First-principles data

crystal  case  method  remark  result
non-crystalline SiO₂ bearing 4.1 surface OH groups per nm²  reaction (O)2BCl* + H2O → (O)2B(OH)* + HCl (co-reactant's ligand exchange; following O-H* + BCl3 → O-BCl2* + HCl and then O-H* + O-BCl2* → (O)2BCl* + HCl; the grafted B is bonded to two O of the surface), 1.45 nm² cell  r2SCAN+rVV10  one patch of a glass that a learned potential made  computed thin-slab band gap including surface states before the reaction 6.23 eV; computed E_LUMO − E_HOMO of the thin slab in the TS configuration (surface states counted) 5.49 eV; computed final-state band gap Eg of the thin slab (with surface states, without any gas-phase product) 6.38 eV
adsorbate-free Si₀.₅Ge₀.₅(100)-p(2×2) (buckled dimers)  etch step (*Ge)(*GeF)(*Si)SiF → the surface without it + SiF2(g) (SiF2 leaving, with its neighbour's F; once the site has reacted with 1 F2), 1.22 nm² cell  HSE06-D3(BJ)//r2SCAN+rVV10  for the first to leave a perfect terrace; its k-points omit Γ, so the gap may be too wide; one random arrangement of the alloy  computed electronic gap of the thin product slab (surface states included, no gas-phase products present) 0.71 eV; E_HOMO of the reacted slab (E_vac = 0, any gas product removed) -5.04 eV; vacuum-referenced energy of the slab's lowest unoccupied state after reaction and desorption of any volatile product -4.33 eV
β-phase Si₃N₄(0001) with 6.0 Si-H and 6.0 NH per square nanometre  etch step (*N)2(*NH)SiH + H2O(g) → (*N)2(*NH)Si(OH) + H2(g) (H2O replacing H), 1.50 nm² cell  HSE06-D3(BJ)//r2SCAN+rVV10  -  computed band gap of the thin slab before the reaction step, including surface states 4.91 eV; energy of the highest occupied state of the initial slab, referenced to vacuum -5.74 eV; lowest unoccupied level of the slab relative to the vacuum level before reaction -0.83 eV; computed thin-slab energy gap at the reaction saddle point, taking surface states into account 4.96 eV; computed electronic gap of the thin product slab (surface states included, no gas-phase products present) 4.83 eV; E_HOMO of the reacted slab (E_vac = 0, any gas product removed) -5.61 eV
(111) surface of silicon with every outermost atom terminated by a single hydrogen atom  etch step (*Si)GeH(OH)2 + H(g) → *Si• + GeH2(OH)2(g) (H• breaking the last Ge-Si back bond, from the Ge side), 1.15 nm² cell  HSE06-D3(BJ)//r2SCAN+rVV10  its k-points omit Γ, so the gap may be too wide  computed band gap of the thin slab before the reaction step, including surface states 1.85 eV; energy of the highest occupied state of the initial slab, referenced to vacuum -5.38 eV; lowest unoccupied level of the slab relative to the vacuum level before reaction -3.52 eV; computed electronic gap of the thin product slab (surface states included, no gas-phase products present) 1.50 eV; E_HOMO of the reacted slab (E_vac = 0, any gas product removed) -5.30 eV; vacuum-referenced energy of the slab's lowest unoccupied state after reaction and desorption of any volatile product -3.80 eV
Ge(111), with one H on each top Ge atom  etch step (*Ge)SiHCl2 → *GeH + SiCl2(g) (SiCl2 leaving), 1.25 nm² cell  r2SCAN+rVV10  its k-points omit Γ, so the gap may be too wide  computed band gap of the thin slab before the reaction step, including surface states 1.49 eV; computed thin-slab energy gap at the reaction saddle point, taking surface states into account 1.32 eV; computed electronic gap of the thin product slab (surface states included, no gas-phase products present) 1.49 eV